First-principles data

the aqueous reaction HF + InCl2(SbH2)(H2O) → InFCl2(H2O) + SbH3, undissociated molecules at 1 mol/L in pure water, no explicit solvent by DLPNO-CCSD(T)/CBS//B3LYP-D4 plus ωB97M-V/SMD solvation (remark: checked against only a few measurements; the continuum hydrates HF too weakly) → reaction Gibbs energy ΔrG at 25 °C 32.3 kJ/mol
aqueous-phase reaction between H2O and SiH(OH)3 forming Si(OH)4 and H2, 1 M undissociated species in pure water, implicit solvent only by r2SCAN-D4/SMD//B3LYP-D4 (remark: checked against only a few measurements) → reaction Gibbs energy ΔrG at 25 °C -95.5 kJ/mol
aqueous reaction H2SO4 + In(OH)2(OIn(OH)2(H2O))(H2O) → S(O)2(OH)(OIn(OH)2(H2O)) + In(OH)3(H2O), 1 M undissociated species in pure water, implicit solvent only by DLPNO-CCSD(T)/CBS//B3LYP-D4 plus ωB97M-V/SMD solvation (remark: checked against only a few measurements) → reaction Gibbs energy ΔrG at 25 °C -53.7 kJ/mol
aqueous-phase reaction between HF and Si(OH)2(GeH3)2 forming SiF(OH)2(GeH3) and GeH4, 1 M undissociated species in pure water, implicit solvent only by LC-ωPBE-D3(BJ)/SMD//B3LYP-D4 (remark: checked against only a few measurements; the continuum hydrates HF too weakly) → reaction Gibbs energy ΔrG at 25 °C -135.7 kJ/mol
aqueous-phase reaction between CH3C(O)OOH and GeHF(SiH3)2 forming CH3COOH and GeF(OH)(SiH3)2, 1 M undissociated species in pure water, implicit solvent only by LC-ωPBE-D3(BJ)/SMD//B3LYP-D4 (remark: checked against only a few measurements) → reaction Gibbs energy ΔrG at 25 °C -376.4 kJ/mol
the aqueous reaction CH3COOH + Si(OH)(OSiH3)3 → Si(OH)(OSiH3)2(OC(O)(CH3)) + SiH3(OH), undissociated molecules at 1 mol/L in pure water, no explicit solvent by ωB97M-V/C-PCM//B3LYP-D4 (remark: checked against only a few measurements) → reaction Gibbs energy ΔrG at 25 °C 26.9 kJ/mol
the aqueous reaction H3PO4 + Zn(OH)(OGa(OH)2(H2O))(H2O)2 → Zn(OH)(OP(O)(OH)2)(H2O)2 + Ga(OH)3(H2O), undissociated molecules at 1 mol/L in pure water, no explicit solvent by DLPNO-CCSD(T)/CBS//B3LYP-D4 plus ωB97M-V/SMD solvation (remark: checked against only a few measurements) → reaction Gibbs energy ΔrG at 25 °C -10.0 kJ/mol
aqueous reaction H14F2Si10 (SMILES F[Si]1(F)[SiH]2[SiH2][SiH]3[SiH2][SiH]([SiH2]2)[SiH2][SiH]1[SiH2]3) + H2O2 → H14F2OSi10 (SMILES F[Si]1(F)O[SiH]2[SiH2][SiH]3[SiH2][SiH]([SiH2]2)[SiH2][SiH]1[SiH2]3) + H2O, 1 M undissociated species in pure water, implicit solvent only by r2SCAN-D4/SMD//B3LYP-D4 (remark: checked against only a few measurements) → reaction Gibbs energy ΔrG at 25 °C -509.1 kJ/mol
the aqueous reaction HF + H9N3O2Si3 (SMILES O[Si]1(O)N[SiH2]N[SiH2]N1) → SiF(OH)2(NHSiH2NHSiH2NH2), undissociated molecules at 1 mol/L in pure water, no explicit solvent by ωB97M-V/SMD//B3LYP-D4 (remark: checked against only a few measurements; the continuum hydrates HF too weakly) → reaction Gibbs energy ΔrG at 25 °C -70.0 kJ/mol, electronic reaction energy -112.8 kJ/mol
aqueous-phase reaction between H2O2 and Ge(OH)3(NH2) forming NH3 and Ge(OH)3(OOH), 1 M undissociated species in pure water, implicit solvent only by r2SCAN-D4/SMD//B3LYP-D4 (remark: checked against only a few measurements) → reaction Gibbs energy ΔrG at 25 °C -7.9 kJ/mol
aqueous-phase reaction between H2O2 and In(OH)2(AsH2)(H2O) forming H2O and In(OH)2(OAsH2)(H2O), 1 M undissociated species in pure water, implicit solvent only by r2SCAN-D4/SMD//B3LYP-D4 (remark: checked against only a few measurements) → reaction Gibbs energy ΔrG at 25 °C -252.5 kJ/mol
aqueous-phase reaction between H2O2 and Ge(OH)4 forming H2O and Ge(OH)3(OOH), 1 M undissociated species in pure water, implicit solvent only by ωB97M-V/SMD//B3LYP-D4 (remark: checked against only a few measurements) → reaction Gibbs energy ΔrG at 25 °C 21.4 kJ/mol, electronic reaction energy 11.9 kJ/mol
transformation of H2SO4 + Ga(OH)2(AsH2)(H2O) into S(O)2(OH)(OGa(OH)2(H2O)) + AsH3 with H2O as the solvent, 1 M undissociated species in pure water, implicit solvent only by ωB97M-V/SMD//B3LYP-D4 (remark: checked against only a few measurements) → reaction Gibbs energy ΔrG at 25 °C -58.2 kJ/mol, electronic reaction energy -72.2 kJ/mol
aqueous-phase reaction between H3PO4 and SiF(OH)3 giving SiF(OH)2(OP(O)(OH)2) and H2O, 1 M undissociated species in pure water, implicit solvent only by LC-ωPBE-D3(BJ)/SMD//B3LYP-D4 (remark: checked against only a few measurements) → reaction Gibbs energy ΔrG at 25 °C 11.4 kJ/mol
aqueous reaction Si(NH2)3(N(SiH3)2) + H3PO4 → Si(NH2)3(OP(O)(OH)2) + SiH3(NHSiH3), 1 M undissociated species in pure water, implicit solvent only by r2SCAN-D4/SMD//B3LYP-D4 (remark: checked against only a few measurements) → reaction Gibbs energy ΔrG at 25 °C -80.7 kJ/mol
the aqueous reaction CH3C(O)OOH + Si(OH)(SiH3)2(SnH3) → CH3COOH + Si(OH)(SiH3)(SnH3)(OSiH3), undissociated molecules at 1 mol/L in pure water, no explicit solvent by LC-ωPBE-D3(BJ)/SMD//B3LYP-D4 (remark: checked against only a few measurements) → reaction Gibbs energy ΔrG at 25 °C -507.9 kJ/mol